DFT results

HfC (hafnium carbide) (P6$_3$mc), -1.5% biaxial strain in the (0001) plane
functional: DFT (r2SCAN)
computed minimum direct band gap: 1.150 eV

La2PtO4 (I4/mmm), on the lattice of La2CuO4
functional: DFT (PBE)
remark: doubtful
electronic DOS in a window of about ±0.2 eV centered on the Fermi energy: 0.280 states/eV per atom